DFT results

| Crystal | Space group | Method | V/N [Å³ per atom] |
|---|---|---|---|
| LaAuO2 | P63/mmc | r2SCAN | 19.4 |
| CuGeP<sub>2</sub> | P-4m2 | r2SCAN+rVV10 | 18.3 |